First-principles data

CsRb2Ir3Te6 (space group Cm) / MACE-MPA-0 (machine-learned potential) (remark: without LO-TO splitting) / ω_max(Γ): 168 cm⁻¹
Au3Cu2In (space group P-6m2), on the lattice of Au3Ag2In / PET-OMat-S (machine-learned potential) (remark: without LO-TO splitting) / ω_max(Γ): 146 cm⁻¹
L12 VPd3, ε_[111] = +0.75%, uniaxial / r²SCAN (remark: not the ground state; without LO-TO splitting) / ω_max(Γ): 213 cm⁻¹
Zr2VAl3 (space group R-3m), uniaxial [0001] strain of +2.4%, laterally clamped / HSE (remark: without LO-TO splitting) / ω_max(Γ): 447 cm⁻¹
WO3 (space group P-421m) / HSE (remark: without LO-TO splitting) / ω_max(Γ): 1082 cm⁻¹
In3Al2As5 (space group R3m) / r²SCAN (remark: without LO-TO splitting) / ω_max(Γ): 367 cm⁻¹
LuCuGe (space group P6_3/mmc) / r²SCAN (remark: without LO-TO splitting) / ω_max(Γ): 253 cm⁻¹
InAl3P2As2 (space group R3m), under 2 GPa pressure / GGA-PBEsol (remark: without LO-TO splitting) / ω_max(Γ): 457 cm⁻¹